First-principles data

With r2SCAN, we obtain for an O atom (bonded to 2 Ga and 1 Zn; 2.50 Å from the defect) at interstitial H (charge -1; as a hydroxyl; nearest metals Zn at 2.5 Å, In at 2.5 Å, In at 2.7 Å, Zn at 2.7 Å and Zn at 2.8 Å) in a-InGaZnO₄ model prepared by cooling at 270 K/ps (remark: not checked against measurements; a learned potential made the glass; the structure isn't a minimum in HSE06; it may ionize in a larger cell; metals trap two of the electrons, and in HSE06 such forms are almost never as stable as charge +1; includes a lasting rearrangement of the glass; without the cell's charged background, about 0.2 eV higher per unit of positive charge; with the core hole its sign may differ) an initial-state O 1s binding-energy shift (relative to its element's mean in the defect-free film) of 0.00 eV and an initial-state O 1s binding-energy shift (relative to the same atom without the defect) of 0.23 eV.